TASK run on niobium(III) oxide (C2/c), tantalum dopant on a niobium site, 25% Ta finished: density of states N(E) averaged over approximately E_F ± 0.4 eV = 0.215 states/eV per atom